First-principles data

[DFT-r2SCAN] NiPd2RuGe2(001) slab (space group P42/nmc), film thickness 12.7 Å: workfunction = 4.7 eV
[r²SCAN+SOC] CaRhZn (space group Pnma), (010) surface, 4.4 Å film: workfunction = 3.2 eV
[DFT-PBEsol] AlZnPd4Zr2(10-10) slab (space group P-3m1), film thickness 7.4 Å: workfunction = 4.0 eV
[HSEsol+SOC] Cu2SrBaSi2, slab cut parallel to the (11-20) plane, thickness ≈ 8 Å, La substituted for the outermost Ba (remark: doubtful: this k-mesh is coarse for a metal): workfunction = 3.6 eV
[vdW-DF2] Mg6Ir2Rh (space group P-3m1), (0001) surface, 8.4 Å film: workfunction = 3.5 eV
[DFT (LDA)] ZnCo2Hf2(100) slab (space group Immm), film thickness 8.0 Å: workfunction = 4.6 eV
[DFT-HSE06] MnFeS3 (space group P21/m), (010) surface, 8.1 Å film (remark: doubtful): workfunction = 5.3 eV
[r²SCAN+rVV10] RhIr2Sc4(10-11) slab (space group R-3m), film thickness 7.6 Å: workfunction = 3.1 eV
[DFT-r2SCAN] O3-TiNaS2(11-20) slab (space group R-3m), film thickness 10.4 Å: workfunction = 3.7 eV
[r²SCAN+D3(BJ)] SbSeCl, S substituting for Cl in a sheet, 1 in 12 (remark: doubtful): workfunction = 5.8 eV
[r²SCAN+D3(BJ)-ATM+SOC] BiY2Te(11-20) slab (space group R-3m), film thickness 8.7 Å: workfunction = 3.4 eV
[DFT-PBEsol] Rb4IrO4 (space group C2/m), (010) surface, 12.9 Å film: workfunction = 2.9 eV
[vdW-DF] L10 NiFe(110) slab, film thickness 10.5 Å: workfunction = 4.4 eV
[DFT-r2SCAN] AlNb5(010) slab (space group Cmmm), film thickness 6.8 Å: workfunction = 4.8 eV
[r²SCAN+SOC] Hf3ZrCN2 (space group R3m), (11-20) surface, 8.0 Å film: workfunction = 3.4 eV
[DFT-HSE06] TaTi2Ge(110) slab (space group P4/mmm), film thickness 7.0 Å: workfunction = 4.5 eV